Computed values

DFT (r2SCAN) run on MgPd2Si (Cmcm) finished: stiffness coefficient c44 = 62.7 GPa, stiffness coefficient c55 = 67.6 GPa, stiffness coefficient c66 = 63.6 GPa
DFT (r2SCAN) run on C2 Nb3 P1 (No. 194) finished: stiffness coefficient c11 = 419 GPa, stiffness coefficient c12 = 130 GPa, stiffness coefficient c13 = 201 GPa, stiffness coefficient c33 = 432 GPa, stiffness coefficient c44 = 204 GPa
r²SCAN+rVV10 run on C2 Sc3 (No. 166) (remark: elastically unstable) finished: stiffness coefficient c11 = 221 GPa, stiffness coefficient c12 = 61.7 GPa, stiffness coefficient c13 = 15.8 GPa, stiffness coefficient c33 = 107 GPa, stiffness coefficient c44 = -0.7 GPa, stiffness coefficient c14 = -3.5 GPa
DFT (r2SCAN) run on Mg1 Sr2 Zn3 (No. 44) finished: stiffness coefficient c44 = 16.7 GPa, stiffness coefficient c55 = 14.4 GPa, stiffness coefficient c66 = 18.5 GPa
r²SCAN+U run on NaNi(SO4)F (C2/c) finished: stiffness coefficient c44 = 21.6 GPa, stiffness coefficient c55 = 44.9 GPa, stiffness coefficient c66 = 29.8 GPa, stiffness coefficient c15 = 13.7 GPa, stiffness coefficient c25 = -3.6 GPa, stiffness coefficient c35 = -9.0 GPa
r²SCAN+U run on Cs2NaCoF6 (C2/m) finished: stiffness coefficient c11 = 66.2 GPa, stiffness coefficient c12 = 26.1 GPa, stiffness coefficient c13 = 25.1 GPa, stiffness coefficient c22 = 65.1 GPa, stiffness coefficient c23 = 24.8 GPa, stiffness coefficient c33 = 69.6 GPa
DFT (r2SCAN) run on K3GaO3 (C2/m) finished: stiffness coefficient c11 = 93.0 GPa, stiffness coefficient c12 = 21.1 GPa, stiffness coefficient c13 = 48.5 GPa, stiffness coefficient c22 = 64.8 GPa, stiffness coefficient c23 = 24.4 GPa, stiffness coefficient c33 = 62.7 GPa
r²SCAN+rVV10 run on P5 Rb3 S18 Zr2 (No. 9) finished: stiffness coefficient c44 = 5.0 GPa, stiffness coefficient c55 = 5.6 GPa, stiffness coefficient c66 = 12.9 GPa, stiffness coefficient c15 = 0.6 GPa, stiffness coefficient c25 = 0.0 GPa, stiffness coefficient c35 = -1.0 GPa
r²SCAN+rVV10 run on Br8 Tb5 (No. 12) finished: stiffness coefficient c44 = 17.3 GPa, stiffness coefficient c55 = 14.5 GPa, stiffness coefficient c66 = 13.6 GPa, stiffness coefficient c15 = 5.2 GPa, stiffness coefficient c25 = 6.1 GPa, stiffness coefficient c35 = 1.0 GPa
DFT (r2SCAN) run on Al2 C1 Cu1 Ta3 (No. 227) finished: stiffness coefficient c11 = 373 GPa, stiffness coefficient c12 = 124 GPa, stiffness coefficient c44 = 155 GPa
r²SCAN+U run on Mn1 O6 Te1 Y1 (No. 15) finished: stiffness coefficient c46 = -25.8 GPa
DFT (r2SCAN) run on Ca1 Ga4 O7 (No. 15) finished: stiffness coefficient c44 = 43.2 GPa, stiffness coefficient c55 = 38.7 GPa, stiffness coefficient c66 = 21.7 GPa, stiffness coefficient c15 = 10.1 GPa, stiffness coefficient c25 = -1.0 GPa, stiffness coefficient c35 = -8.5 GPa
DFT (r2SCAN) run on ScGe (I41/amd) finished: stiffness coefficient c11 = 153 GPa, stiffness coefficient c12 = 96.5 GPa, stiffness coefficient c13 = 36.5 GPa, stiffness coefficient c33 = 217 GPa, stiffness coefficient c44 = 41.1 GPa, stiffness coefficient c66 = 103 GPa
r²SCAN+rVV10 run on Ba2AlBiSb (Pmmn) finished: stiffness coefficient c11 = 47.6 GPa, stiffness coefficient c12 = 23.8 GPa, stiffness coefficient c13 = 15.3 GPa, stiffness coefficient c22 = 45.3 GPa, stiffness coefficient c23 = 22.7 GPa, stiffness coefficient c33 = 53.4 GPa
r²SCAN+rVV10 run on Ag1 Sb1 Se3 Sn1 (No. 11) finished: stiffness coefficient c46 = -7.3 GPa
DFT (r2SCAN) run on α-Ti2Se finished: stiffness coefficient c44 = 99.6 GPa, stiffness coefficient c55 = 87.2 GPa, stiffness coefficient c66 = 61.1 GPa